compound & space group & case & theory & remark & result & expt. \\
\hline
SrAu5Ga & I-4m2 & (100) surface, 10.7 Å film & DFT (LDA) & - & density of states within about 0.2 eV of the Fermi level 0.313 states/eV per atom & - \\
Pd5Cu4 & I4/mmm & (110) surface, 22.7 Å film & DFT (r2SCAN) & - & work function 4.97 eV & - \\
Ca6OSn2 & No. 164 & (10-11)-oriented surface, film thickness 12.3 Å & DFT (r2SCAN) & - & mean distance to the nearest neighbour 2.616 Å; distance between the film's outermost nuclei 11.36 Å; shortest distance between two atoms 2.235 Å & - \\
Hf6N5 & No. 12 & (110)-oriented surface, film thickness 9.1 Å & DFT-PBEsol & - & work function 3.61 eV & - \\
Cu2S3Zr & No. 11 & - & DFT (LDA) & doubtful: it includes the strain energy of another functional's geometry & energy of formation -0.95 eV per atom & - \\
Nb2S5SeW & No. 8 & neutral W vacancy (VW), supercell size: 36 atoms, reference: pure elements & rVV10 & - & defect formation energy 4.62 eV & - \\
MgPd4Sn2Y & No. 166 & - & DFT (r2SCAN) & - & volume 18.1 Å³ per atom & - \\
perovskite F3KV & - & - & DFT-PBEsol & not the ground state & largest spin moment on one atom 2.349 μB & - \\
PtCu3 & Pm-3m & Fe substituting for Pt, 1 in 8 & PBEsol+DMFT & - & largest lasting moment of a d shell in the paramagnet 2.612 μB; largest instantaneous moment of a d shell 2.743 μB & - \\
Se8Sn2Zr3 & No. 12 & (110)-oriented surface, film thickness 6.7 Å & PET-OMAD-S (machine-learned potential) & - & surface energy 0.39 J/m² & - \\
As2CdSn & No. 115 & Bi incorporated on the As sublattice (BiAs), 1 of 16 replaced & hybrid DFT (HSE06) & - & calculated gap between filled and empty levels 0.101 eV & - \\
Mo3N2 & No. 166 & - & r2SCAN+rVV10 & - & energy of formation -0.48 eV per atom & - \\
AlCaZn & No. 12 & neutral interstitial O atom (O_{i}), 36-atom simulation cell & DFT (r2SCAN) & - & density of states within about 0.4 eV of the Fermi level 0.422 states/eV per atom & - \\
Ba3FeN3 & No. 176 & Cl incorporated on the N sublattice (ClN), 1 of 12 replaced & DFT (LDA) & doubtful: it includes the strain energy of another functional's geometry & substitution energy -0.27 eV & - \\
Co2Ga3V & No. 123 & (110)-oriented surface, film thickness 7.9 Å & hybrid DFT (HSE06) & - & density of states within about 0.2 eV of the Fermi level 0.487 states/eV per atom & - \\
AuPt3 & No. 12 & Cd incorporated on the Au sublattice (CdAu), 1 of 9 replaced & DFT (r2SCAN) & - & density of states within about 0.4 eV of the Fermi level 1.078 states/eV per atom & - \\
Mo2Ta3W & No. 123 & (101)-oriented surface, film thickness 6.1 Å & DFT (r2SCAN) & - & surface energy 3.40 J/m² & - \\
InGa5N5Sb & P3m1 & neutral N vacancy (site 1 of 5), 36-atom cell, from the pure elements & r2SCAN-L & doubtful: it includes the strain energy of another functional's geometry & defect formation energy 2.52 eV & - \\
CaScSe2 & No. 129 & neutral Se vacancy (VSe) (next to 5 Ca and 1 Sc), 32-atom simulation cell & r2SCAN+SOC & - & density of states within about 0.4 eV of the Fermi level 0.411 states/eV per atom & - \\
monoclinic InVO4 & C2/m & Te substituting for In (site 1 of 2), 25% Te & hybrid DFT (HSE06) & - & lattice constant a 9.897 Å; lattice constant b 9.885 Å; lattice constant c 6.970 Å; mean distance from the doped site to its 6 nearest neighbours 2.472 Å; change in volume per atom 1.567 % & - \\
TiCu2Al & Fm-3m & (110) surface, 8.4 Å film & DFT-PBEsol & - & density of states within about 0.2 eV of the Fermi level 0.629 states/eV per atom & - \\
Pb3S2Sn2Te3 & No. 8 & (010)-oriented surface, film thickness 6.5 Å & DFT-PBEsol & - & mean distance to the nearest neighbour 2.770 Å; distance between the film's outermost nuclei 4.510 Å; shortest distance between two atoms 2.434 Å & - \\
PdCuP2O7 & C2 & - & PBEsol+DMFT & not the ground state & largest lasting moment of a d shell in the paramagnet 1.711 μB; largest instantaneous moment of a d shell 1.781 μB & - \\
ScPdNiGa & F-43m & - & DFT-PBEsol & - & lowest optical phonon at the zone centre (negative if imaginary) 109.5 cm⁻¹ & - \\
Fe3Mg2P & No. 166 & neutral P vacancy (VP), 24-atom simulation cell & DFT (r2SCAN) & not the ground state & mean outward shift of the defect site's first shell of neighbours -0.085 Å; largest shift of a host atom 0.093 Å & - \\
Bi2F8Fe & No. 12 & (110)-oriented surface, film thickness 11.5 Å & HISS & - & net moment 0.36 μB per atom & - \\
Pb4Cd3S5Te2 & Cm & - & PET-MAD-S 1.6 (machine-learned potential) & - & shear modulus (Hill average) 20.78 GPa; Young's modulus (Hill average) 53.53 GPa; Poisson's ratio (Hill average) 0.288 & - \\
Al2GaIn3Te6 & No. 8 & - & HLE17 & - & calculated band gap 1.53 eV & - \\
BaIr8P4 & No. 2 & Te incorporated on the P sublattice (TeP), 1 of 8 replaced & TM & doubtful: it includes the strain energy of another functional's geometry & substitution energy 2.24 eV & - \\
Al3FeSc4 & No. 123 & (110)-oriented surface, film thickness 9.1 Å & SCAN+rVV10 & - & density of states within about 0.2 eV of the Fermi level 0.559 states/eV per atom; spin polarisation near the Fermi level 2.24 %; largest spin moment on one atom 2.410 μB & - \\
Ta2VMn2Co & Cmcm & - & DFT-PBEsol & - & density of states within about 0.4 eV of the Fermi level 1.307 states/eV per atom; energy of mixing from Ta2VMn3 and Ta2VCo3 in the P63/mmc structure 7.342 meV/atom & - \\
Ni2Si & No. 59 & (010)-oriented surface, film thickness 7.5 Å & r2SCAN+rVV10 & - & work function 5.08 eV & Ni2Si (Pnma): work function = 4.9 eV \\